Computed values

1. cubic WV (No. 221): optB88-vdW+SOC DOS within ~0.2 eV of E_F 0.788 states/eV per atom
2. tetragonal Ga2SbS4 (No. 87), biaxial ε_∥ = +0.8%, (001) plane: mBEEF (remark: doubtful: a missing or small moment may come from starting with too little spin, or none) DOS within ~0.2 eV of E_F 0.720 states/eV per atom
3. cubic SrAg2Y (No. 225), at the lattice parameters of SrMg2Y: LDA DOS within ~0.2 eV of E_F 0.860 states/eV per atom, Fermi velocity averaged over the Fermi surface 4.855 10⁵ m/s
4. trigonal Pt7Ni2 (No. 162), pressurized to 5 GPa: LDA DOS within ~0.2 eV of E_F 1.681 states/eV per atom, maximum spin magnetic moment on a single atom 0.810 Bohr magnetons
5. NiAs-type CrS, at the lattice parameters of NbS: r2SCAN+SOC DOS within ~0.2 eV of E_F 0.538 states/eV per atom, maximum spin magnetic moment on a single atom 3.610 Bohr magnetons, highest atom-resolved orbital moment m_L in absolute value 0.014 Bohr magnetons; vs lab value: unstrained CrS (monoclinic, C2/c): ordered moment 3.4 μB (for Cr, neutron diffraction)
6. hexagonal Mg2CoSn (No. 194), uniaxial [11-20] strain of +2%: v2-sregTM DOS within ~0.2 eV of E_F 0.595 states/eV per atom
7. tetragonal Cu3AsTe4 (No. 121), uniaxial ε_[100] = +2%, ε_⊥ = 0: LDA DOS within ~0.2 eV of E_F 0.467 states/eV per atom
8. tetragonal CaCu2As2 (No. 139): SCAN DOS within ~0.2 eV of E_F 0.344 states/eV per atom
9. orthorhombic TiIrRhPt (No. 47), uniaxial ε_[100] = +3%, ε_⊥ = 0: SCAN DOS within ~0.2 eV of E_F 0.426 states/eV per atom, Fermi velocity averaged over the Fermi surface 5.385 10⁵ m/s
10. tetragonal Zr3AgZn2 (No. 99): LDA DOS within ~0.2 eV of E_F 0.701 states/eV per atom
11. Hf3TaN4 (P4/mmm), on the lattice of Hf3ZrN4: optB88-vdW DOS within ~0.2 eV of E_F 0.321 states/eV per atom
12. ZrIr2Pd (P4/mmm), on the lattice of ZrIr2Ni: HSE DOS within ~0.2 eV of E_F 0.398 states/eV per atom, Fermi velocity averaged over the Fermi surface 6.780 10⁵ m/s
13. tetragonal Co3AsTe4 (No. 121): rev-vdW-DF2+SOC DOS within ~0.2 eV of E_F 1.325 states/eV per atom, maximum spin magnetic moment on a single atom 1.272 Bohr magnetons, highest atom-resolved orbital moment m_L in absolute value 0.163 Bohr magnetons
14. tetragonal YNiHgGe2 (No. 119), at the lattice parameters of YNiHgSi2: r²SCAN DOS within ~0.2 eV of E_F 0.230 states/eV per atom
15. HfMoSi (Ima2): HISS DOS within ~0.2 eV of E_F 0.356 states/eV per atom
16. orthorhombic Ba2Ga3Sn (No. 25): N12 DOS within ~0.2 eV of E_F 0.530 states/eV per atom
17. hexagonal ScTa3 (No. 194): BEEF-vdW DOS within ~0.2 eV of E_F 1.214 states/eV per atom
18. Mg3Si2 (P4/mbm): GGA-PBEsol DOS within ~0.2 eV of E_F 0.275 states/eV per atom
19. tetragonal Hf5Pt3 (No. 115): HSE DOS within ~0.2 eV of E_F 0.526 states/eV per atom, Hill shear modulus 67.79 GPa, E_VRH 179.0 GPa, elastic stiffness c11 251.6 GPa, elastic stiffness c12 124.7 GPa, elastic stiffness c13 101.0 GPa
20. cubic HfIn3N4 (No. 221), +1.6% biaxial strain parallel to (110), zero out-of-plane strain: LDA DOS within ~0.2 eV of E_F 0.270 states/eV per atom
21. tetragonal AuInAg2 (No. 99), at the lattice parameters of AuInSn2: r²SCAN DOS within ~0.2 eV of E_F 0.345 states/eV per atom
22. tetragonal LaAuZn2Sn (No. 107), at the lattice parameters of SrAuZn2Sn: GGA-PBEsol DOS within ~0.2 eV of E_F 0.422 states/eV per atom, orientationally averaged unscreened plasma frequency 4.779 eV, intraband plasma frequency ω_p (E ∥ ab) 4.737 eV, c-axis unscreened plasma energy 4.861 eV, orientation-averaged ρλ product 15.44 10⁻¹⁶ Ω m², (ρλ)_ab 15.18 10⁻¹⁶ Ω m²
23. monoclinic Zr5Mo (No. 12), biaxial ε_∥ = +1.2%, (001) plane: WC DOS within ~0.2 eV of E_F 1.363 states/eV per atom
24. cubic ordered Mg0.5Zn0.5Ag (No. 225): WC DOS within ~0.2 eV of E_F 0.257 states/eV per atom, Fermi velocity averaged over the Fermi surface 13.46 10⁵ m/s